Task: estimate the HSEsol result for NbMoWPt2Si6 (P1) (P1 order with 100% unlike pairs) (remark: doubtful: it includes the strain energy of another functional's geometry).
Answer: energy relative to the Cm ordering -0.018 meV/atom